DFT results

Calculations on germanium substituting for silicon next to a carbon-site vacancy in 4H-SiC (4H polytype, charge -1, spin 1/2, on the hexagonal site of C and the hexagonal site of Si, about C1 symmetry, nucleus: Si with 3 C at 1.89 to 2.00 Å and 1 Si at 2.56 Å, 3.07 Å from the atom with the most spin) with HSE06 (remark: the isotropic part lacks core polarization) yield an isotropic hyperfine constant a(²⁹Si) of -43.0 MHz and a silicon-29 dipolar hyperfine coupling constant (A∥ − A_iso)/2 of -4.81 MHz.

Calculations on an In atom (neighbours O at 2.04, 2.14, 2.15, 2.33 and 2.38 Å; nearest metal Ga at 3.22 Å; 4.68 Å from the defect) at interstitial H (charge 0; as H on metal; nearest metals In at 1.9 Å, Ga at 2.5 Å, In at 3.0 Å, Zn at 3.2 Å and In at 3.3 Å) in amorphous indium gallium zinc oxide with an atomic ratio of In:Ga:Zn = 2:1:1 with r²SCAN (remark: a learned potential made the glass; the structure isn't a minimum in HSE06; this method's Ga and In couplings were 30 to 70% too small in two measured radicals; the isotropic part lacks core polarization; this form is never the stable one in HSE06) yield an isotropic hyperfine parameter a for In-115 of -65.8 MHz, a principal ¹¹⁵In hyperfine coupling constant of least magnitude of -64.2 MHz, an A_mid(¹¹⁵In) (hyperfine principal value of intermediate magnitude) of -66.3 MHz and a ¹¹⁵In hyperfine coupling tensor principal component (largest in magnitude) of -66.8 MHz.

Calculations on gaseous Ru(iPrCp) (name: (isopropylcyclopentadienyl)ruthenium) with ωB97M-V//ωB97X-D3(BJ) yield an ionization energy without geometry relaxation of 5.52 eV.

Calculations on the gas-phase reaction Si(CH3)3(N(C(CH3)(NCH3))(CH3)) → Si(CH2)(CH3)(N(C(CH3)(NCH3))(CH3)) + CH4 with transition-state theory on PBE0-D3(BJ) with Lindemann falloff (remark: the same calculation in ωB97M-V missed its lab check on main-group rates) yield a log10 of the pressure-dependent rate constant in s⁻¹ at 300 °C and 100 Pa of N₂ of -14.8.

With HSE06+D3(BJ)//r2SCAN+rVV10, we obtain for Pd_6 on clean monoclinic HfO₂(1̄11) (most stable structure located, not reacted with the substrate) (remark: the same calculation in r2SCAN+rVV10 missed its lab check; rests on an intact structure that is metastable against reacting with the surface) an average adatom–adatom binding energy per atom of the cluster, isolated-adatom reference (positive = attractive) of 0.56 eV, a per-atom atomization energy of the supported cluster, to free atoms and the bare surface of 2.48 eV and a fragmentation energy into adsorbed clusters of 4 and 2 atoms of 1.34 eV.

With r2SCAN-D4//ωB97X-D3(BJ), we obtain for the gas-phase dissociation Zr(NEt2) → Zr + NEt2 (remark: not checked against measurements; a ground state's spin is unsure; an atom's spin-orbit lowering may be too small) a dissociation energy at 0 K of 3.36 eV.

Calculations on the reaction Si-H* + MoO2Cl2 → Si-Cl* + MoHO2Cl (ligand's swap with surface hydrogen) on H-covered Si(100)-(2×1) at 1 ML (one H per dimer atom) (1.18 nm² supercell) with rev-vdW-DF2//r2SCAN+rVV10 (remark: not checked against measurements) yield an adsorption energy before reaction (negative if bound) of -0.38 eV, a net reaction energy including product desorption, from separated reactants to separated products of 0.50 eV, an energy change from separated reactants to products still adsorbed on the surface of 0.08 eV and an E_des of the gaseous product of 0.41 eV.

Calculations on the gas-phase dissociation Ru(CO)4(CNMe) → Ru(CO)4 + CNMe (CNMe: methyl isocyanide) with PBE0-D3(BJ)//ωB97X-D3(BJ) (remark: not checked against measurements) yield a dissociation energy at 0 K of 1.71 eV.

With PBEsol, we obtain for Zn-Si co-doped wurtzite AlN with 16.7% Zn and 16.7% Si on the cation sites (cell and ions relaxed to zero stress, single Al₃₂Zn₈Si₈N₄₈ SQS cell) (remark: not checked against measurements) an a-axis lattice parameter of 3.105 Å and a lattice constant c of 5.008 Å.

Calculations on butylphosphonic acid adsorbed on amorphous SiO2 with 4.1 OH per nm² (1.45 nm² cell, gas at 10 Pa) with transition-state theory on HSE06-D3(BJ)//r2SCAN+rVV10 (remark: not checked against measurements; one patch of a glass that a learned potential made; the slab has a lower form) yield a log10 of the equilibrium site occupancy (fraction of sites) by the intact molecule at 250 °C, neglecting reactions of -0.8.

Calculations on the gas-phase dissociative ionization e⁻ + EtCHO → CH3CH2CO + H⁺ + 2 e⁻ (parent molecule: propanal) with B2GP-PLYP-D3(BJ)//ωB97X-D3(BJ) (remark: this method's mean absolute error is over its lab check's limit) yield a thermochemical threshold at 0 K of 17.26 eV.

Calculations on the gas-phase reaction Hf(OMe)3(OtBu) → Hf(OMe)3 + OtBu with PBE0-D3(BJ) yield a d_reactant(Hf-O), leaving ligand of 1.913 Å, a total Wiberg-Mayer bond order to the leaving ligand of 0.98, a relaxed force constant of the bond that breaks of 403 N/m, a QTAIM charge of the leaving ligand in the reactant of -0.66 e and a ΔE_elec for dissociation into unrelaxed fragments of 514 kJ/mol.

With HSE06, we obtain for copper substituting for aluminum in rhombohedral AlLaO₃ (R3̄c, No. 167) (minimum-energy configuration at every charge state) (remark: rough, as the host's stress is far from linear; not checked against measurements) an Ω_rel for q = -2 with E_F at the valence-band maximum of 15.1 Å^3, a ΔV_rel (q = -2, E_F = E_C) of 18.1 Å^3, a rate of change of the formation energy with equibiaxial tensile strain in (001), charge -2, Fermi level at the top of the valence band of -317 meV/% and a first derivative of the defect formation energy with respect to tensile strain, [100] uniaxial stress, q = -2, Fermi level pinned at the top of the valence band of -70 meV/%.

Calculations on cyclo[C(C(C)(CH₃))CCC(CH₂)CHCH] adsorbate on the (0001) surface of ruthenium with rev-vdW-DF2 yield a minimum adsorbate–surface C–Ru distance of 1.99 Å and a maximum C-C bond length within the adsorbate of 1.50 Å.

With rev-vdW-DF2//r2SCAN+rVV10, we obtain for bis(acetylacetonato)dioxomolybdenum adsorbed on a full inhibitor layer of acetic acid (bound by AcOH → C2H3O* + O* + ½ H2; 3.9 per nm²), less one molecule per cell, on clean Mo(110) surface (surface cell area 1.54 nm²) (remark: not checked against measurements) an energy of molecular adsorption, with negative values meaning bound of -2.89 eV.

Calculations on interstitial W in Si2ON2 (Cmc21) with DD-RSH-CAM yield a nearest-neighbor W-O distance (charge state +4) of 2.02 Å, a nearest-neighbor W-O distance (charge state +3) of 2.12 Å, a nearest-neighbor W-O distance (charge state +2) of 2.17 Å, a nearest-neighbor W-N distance (charge state +1) of 2.23 Å, a nearest-neighbor W-N distance (charge state 0) of 2.19 Å and a nearest-neighbor W-N distance (charge state -1) of 2.19 Å.